Task: estimate the HSE06 on r2SCAN geometries result for SnO2 (P42/mnm) heavily doped with Nb to 1.7×10²¹ cm⁻³ (6.25% substitution of Sn) (periodically repeated neutral dopants, lattice constants fixed at the undoped r2SCAN values, no SOC) (remark: not checked against measurements).
Answer: theoretical mean energy of the majority-spin Nb d level in the gap (above the valence band edge) 2.95 eV, theoretical bottom of the majority-spin Nb d level in the gap (above the valence band edge) 2.94 eV, theoretical top of the majority-spin Nb d level in the gap (above the valence band edge) 2.96 eV, filling of the majority-spin Nb d level in the gap 100 % and share on Nb of the majority-spin Nb d level in the gap 76 %

Task: estimate the TASK on r2SCAN geometries result for Nb-doped β-Ga2O3 (C2/m, 2.5% of Ga sites substituted, 9.5×10²⁰ cm⁻³) (periodic neutral impurity centers of C1h symmetry, 6 O in the first coordination shell, pristine r2SCAN lattice vectors, non-SOC calculation) (remark: not checked against measurements; its carriers are neither clearly free nor bound).
Answer: theoretical mean energy of the majority-spin Nb d level in the gap (above the valence band edge) 3.96 eV, theoretical bottom of the majority-spin Nb d level in the gap (above the valence band edge) 3.95 eV, theoretical top of the majority-spin Nb d level in the gap (above the valence band edge) 3.97 eV, filling of the majority-spin Nb d level in the gap 100 % and share on Nb of the majority-spin Nb d level in the gap 81 %